Computed values

Within TASK, interstitial-type O defect near the boundary of non-crystalline HfO2 on non-crystalline InGa3Zn2O8 (position 0.0 Å into a-HfO2 from interface 2, 2 O nearest neighbours at charge +2, 2 Hf + 1 In + 1 Zn nearest neighbours at charge -2) (remark: one site in one model; one charge is only metastable; the glass itself may hold the carrier; its depth differs with its charge; the same calculation in HSE06 missed its lab check) is found to have a (+2/+1) charge transition level above the VBM of amorphous InGa3Zn2O8 of -0.73 eV. Within HSE06, interstitial-type In defect near the boundary of non-crystalline Al2O3 on non-crystalline InGa3Zn2O8 (5.7 Å into the amorphous InGa3Zn2O8 from interface 2, bonded to 6 O at charge +3, bonded to 1 In + 3 O at charge +1) (remark: one site in one model; one charge is only metastable; the glass itself may hold the carrier; not converged with the cell's size; this method missed its lab check) is found to have a (+3/+2) charge transition level above the VBM of amorphous InGa3Zn2O8 of 3.60 eV, a trap depth below the conduction band of amorphous InGa3Zn2O8, +3/+2 transition of -0.74 eV, a (+3/+2) charge transition level above the VBM of amorphous Al2O3 of 3.19 eV, a trap depth below the conduction band of amorphous Al2O3, +3/+2 transition of 2.24 eV, a (+3/+1) charge transition level above the VBM of amorphous InGa3Zn2O8 of 3.03 eV and a trap depth below the conduction band of amorphous InGa3Zn2O8, +3/+1 transition of -0.17 eV.